DFT results

AsBrCd2 (11-20) (P3m1), 4.4 Å thick film by PBE+D3(BJ) -> ionization energy 5.48 eV
α-rhombohedral B by DFT (LDA) -> theoretical band gap 1.57 eV; vs expt.: B (phase not stated): band gap = 1.45 eV
As2Cl2CrZn3 (Cmm2), neutral vacant As site, 32-site supercell, all Δμ = 0 relative to the elemental phases by DFT-PBEsol -> formation energy 1.61 eV
As3Cl3Mn2P2 (P31m), 2D sheet, 2L by DFT-PBE (remark: doubtful) -> work function 5.78 eV
Cd2HgS2Te (P3m1) by PET-MAD-S 1.6 (machine-learned potential) -> bulk modulus 47 GPa
GaAlPN (Pmm2) by DFT-PBEsol -> lattice constant a 3.487 Å, lattice constant b 3.530 Å, lattice constant c 4.895 Å
hexagonal Na3Sb (P63/mmc), (0001) surface, 19.1 Å film by DFT-r2SCAN -> surface energy 0.30 J/m²
TiGe2O6 (C2), (001) surface, 5.9 Å film by DFT-PBE (remark: doubtful) -> mean distance to the nearest neighbour 1.715 Å, distance between the film's outermost nuclei 4.639 Å, shortest distance between two atoms 1.646 Å
hexagonal CdSe (11-20), 4.3 Å thick film by PBE+D3(BJ) -> electron affinity 3.66 eV; vs expt.: CdSe (P63mc): electron affinity = 4.95 eV (approximate value)
C5Si4Sn (R3m), substitutional Ge on the Si site (site 4 of 4), substituted fraction x = 1/28 by GFN1-xTB (tight binding) -> theoretical widest gap near the Fermi level 1.830 eV, theoretical gap between filled and empty levels 1.830 eV
HfZr5N6 (P-6m2), neutral Zr vacancy (site 1 of 3), 36-atom cell by DFT-PBE -> mean outward shift of the defect site's first shell of neighbours 0.125 Å, largest shift of a host atom 0.141 Å
NaIn2Ga3O6, sheet by DFT-PBEsol (remark: doubtful: it includes the strain energy of another functional's geometry) -> energy of mixing from InGaO2 and NaGaO2 as such sheets -68.26 meV/atom
AlMnO3 (P-1) by PW91+U -> largest spin moment on one atom 3.791 μB
AlB3Ga2N6 (010) (Cm), 12.9 Å thick film by DFT-r2SCAN (remark: doubtful: the cells may differ in a second way, such as a distortion that only some of them made, so their differences needn't come from the stated change) -> surface energy 0.29 J/m²
In3PSb2 (I-4m2) by DFT-r2SCAN -> elastic Debye temperature 221.1 K
Pb5SiSn2 (Pm) by DFT-PBE -> formation energy 0.28 eV per atom
AlCu (P4/mmm) by DFT-PBE -> formation energy -0.15 eV per atom; vs expt.: AlCu (C2/m): formation enthalpy = -9.8 kcal/mol (298 K)
Hf5ZrN6 (P-6m2) by rSCAN -> density of states within about 0.4 eV of the Fermi level 0.230 states/eV per atom
6H-ZnS (P63mc), (10-10) surface, 4.3 Å film by HSE06@PBE -> theoretical smallest direct gap 1.869 eV; vs expt.: bulk ZnS (6H, P63mc): band gap = 3.84 eV
omega-phase Zr (0001), 8.4 Å thick film by DFT-PBE -> theoretical band gap 0.00 eV; vs expt.: bulk Zr (ω, P6/mmm): band gap = 0 eV (a metal, no gap)
BaCdO4Pb (I4mm) by SevenNet-l3i5 (machine-learned potential) -> highest zone-centre vibration of the computed cell 624.5 cm⁻¹
Cs2O3Pb (Cmcm), substitutional N on the O site (3-fold site), N doping level: 8.33% by DFT-PBEsol (remark: doubtful) -> largest spin moment on one atom 0.596 μB
Ge4S2SeTe (Pm), neutral vacant S site (site 1 of 2), supercell of 32 atoms by DFT (LDA) -> theoretical widest gap near the Fermi level 0.385 eV, theoretical gap between filled and empty levels 0.385 eV
HfSe3, sheet by PET-MAD-S 1.6 (machine-learned potential) -> formation energy -1.15 eV per atom